Calculated properties

With at 0 K, r²SCAN+rVV10, we obtain for Be2B3N7 in P-62m, no. 189 a maximum r_ij^S of 2.25 pm/V, a maximum clamped electro-optic figure of merit n³r of 29.2 pm/V and a maximum clamped electro-optic figure of merit n³r/ε (ε along the field) of 3.70 pm/V.
Calculations on Zn3MoO4 in P42/mmc, no. 131 with r²SCAN+U yield a formation energy per atom of -1.61 eV/atom.
With HSE06 hybrid DFT, we obtain for LiLuFeH6 in F-43m a calculated direct band gap of 4.09 eV.
Calculations on MgCo2MnO6 in R3, no. 146 with r²SCAN+U yield a net spin moment of 0.00 Bohr magnetons per atom.